DFT results

titanium disilicide in Fddd, #70, Clᵢ migration, at rest Cl takes a site of Si and pushes that atom out, with a the shortest axis and c the longest | PBEsol on rescaled r2SCAN geometries (remark: not checked against measurements; by separate channels that join only at a higher energy) | migration barrier for diffusion within the (010) plane (without zero-point energy) 0.99 eV | migration barrier for diffusion within the (010) plane (with zero-point energy from r2SCAN) 0.99 eV